DFT results

| Compound | Space group | Case | Theory | Remark | Result |
|---|---|---|---|---|---|
| MgCu2TiO4 | C2/m, No. 12 | - | PBE | - | shortest O nearest-neighbour distance 1.842 Å; maximum first-shell bond length around oxygen 2.126 Å |
| CdZn5O6 | Cm, No. 8 | - | PBE | - | shortest O nearest-neighbour distance 1.974 Å; maximum first-shell bond length around oxygen 2.208 Å |
| Ta3NbO10 | Amm2, No. 38 | biaxially strained by -2.4% in the (001) plane | PBEsol | doubtful | shortest O nearest-neighbour distance 1.838 Å |
| VO2(B) | C2/m | - | PBE | - | shortest O nearest-neighbour distance 1.703 Å; maximum first-shell bond length around oxygen 2.111 Å |
| monoclinic GaAlO3 | - | - | PBEsol | - | shortest O nearest-neighbour distance 1.766 Å; maximum first-shell bond length around oxygen 2.070 Å |
| baddeleyite-type titanium dioxide | - | - | PBEsol | - | shortest O nearest-neighbour distance 1.871 Å; maximum first-shell bond length around oxygen 2.179 Å |
| Sn5O6 | P21/c | - | rev-vdW-DF2 | - | shortest O nearest-neighbour distance 2.089 Å; maximum first-shell bond length around oxygen 2.152 Å |
| Ti3NbO8 | P2/m, No. 10 | - | PBE | - | shortest O nearest-neighbour distance 1.947 Å; maximum first-shell bond length around oxygen 2.043 Å |
| CoNi3O4 | P2/m | - | PBEsol | - | shortest O nearest-neighbour distance 2.059 Å; maximum first-shell bond length around oxygen 2.085 Å |
| SnSiO4 | C2, No. 5 | - | PBEsol | - | shortest O nearest-neighbour distance 1.625 Å; maximum first-shell bond length around oxygen 1.912 Å |
| FeCoO4 | - | sheet, +2% biaxial strain in its plane | PBEsol | doubtful | shortest O nearest-neighbour distance 1.854 Å |
| WRu3O8 | P2/m | - | r2SCAN | - | shortest O nearest-neighbour distance 1.897 Å; maximum first-shell bond length around oxygen 2.077 Å |
| SnWO5 | Pm, No. 6 | under 20 GPa pressure | PBE | doubtful | shortest O nearest-neighbour distance 1.780 Å |
| portlandite (CaH2O2) | - | biaxially strained by +1.5% in the (0001) plane | PBE+D3(BJ) | doubtful | shortest O nearest-neighbour distance 0.974 Å; maximum first-shell bond length around oxygen 0.974 Å |
| AlGa3O6 | Cm, No. 8 | - | PBEsol | - | shortest O nearest-neighbour distance 1.835 Å; maximum first-shell bond length around oxygen 2.067 Å |
| wolframite-type MgWO4 | P2/c | - | r2SCAN | - | shortest O nearest-neighbour distance 1.801 Å; maximum first-shell bond length around oxygen 2.134 Å |
| TaVO5 | Pm, No. 6 | under 3 GPa pressure | r2SCAN | doubtful | shortest O nearest-neighbour distance 1.664 Å; maximum first-shell bond length around oxygen 2.127 Å |
| lithium hydroxide | R3m, No. 160 | -3% uniaxial deformation along [0001] | PBEsol | doubtful | shortest O nearest-neighbour distance 0.983 Å; maximum first-shell bond length around oxygen 0.983 Å |
| WReO6 | P4/mmm, No. 123 | biaxially strained by -2.4% in the (001) plane | PBE | doubtful | shortest O nearest-neighbour distance 1.854 Å |
| 2H-CuInO2 | P63/mmc | -2.4% biaxial strain in the (0001) plane | PBEsol | doubtful | shortest O nearest-neighbour distance 1.841 Å; maximum first-shell bond length around oxygen 1.841 Å |
| LaScTiBiO6 | Pm | - | PBEsol | - | shortest O nearest-neighbour distance 1.792 Å; maximum first-shell bond length around oxygen 2.199 Å |
| TiVO4 | P2_1/c, No. 14 | - | r2SCAN | - | shortest O nearest-neighbour distance 1.898 Å; maximum first-shell bond length around oxygen 1.980 Å |
| beta-Ga2O3 | C2/m | - | PBEsol | - | shortest O nearest-neighbour distance 1.839 Å; maximum first-shell bond length around oxygen 2.080 Å |
| lithium hafnate | C2/m, No. 12 | - | LDA | - | shortest O nearest-neighbour distance 1.886 Å; maximum first-shell bond length around oxygen 2.146 Å |
| zinc metastannate | C2/m, No. 12 | - | PBEsol | - | shortest O nearest-neighbour distance 1.914 Å; maximum first-shell bond length around oxygen 2.198 Å |
| Na2H2OS | Pm, No. 6 | - | LDA | - | shortest O nearest-neighbour distance 0.978 Å; maximum first-shell bond length around oxygen 0.978 Å |
| MoWO6 | P4mm, No. 99 | [100] axis strained by +3%, remaining dimensions unchanged | PBEsol | doubtful | shortest O nearest-neighbour distance 1.703 Å |
| Hf2TiVO8 | Cm | - | r2SCAN | - | shortest O nearest-neighbour distance 1.666 Å; maximum first-shell bond length around oxygen 2.511 Å |
| Mg2GaAl3O8 | Cm | - | PBEsol | - | shortest O nearest-neighbour distance 1.758 Å; maximum first-shell bond length around oxygen 2.038 Å |
| Ba2ScNbO6 | Pmm2, No. 25 | biaxially strained by +2.4% in the (010) plane, cell otherwise fixed | PBEsol | doubtful | shortest O nearest-neighbour distance 1.854 Å |